First-principles data

[ωB97M-V//ωB97X-D3(BJ)] gaseous MoCl(CO)2, name: dicarbonylchloromolybdenum (remark: not checked against measurements; a ground state's spin is unsure): ionisation energy (vertical) = 8.42 eV, adiabatic ionization energy (AIE) = 7.79 eV, vertical electron affinity EA_v = 1.93 eV, adiabatic electron affinity EA_ad = 2.27 eV
[rev-vdW-DF2 on r2SCAN+rVV10 geometries] H-free amorphous silicon oxycarbide with 9 at.% C (Si42C10O64 model), reaction Si-C + H2O → Si-OH + H-C of one molecule with one Si-C bond, arithmetic mean across 3 typical bonds (remark: the same calculation in r2SCAN+rVV10 missed its lab check on reaction energies; the glass is a bond-switching model): overall reaction energy from the free gas molecule and guest-free glass to the product (negative if downhill) = 0.72 eV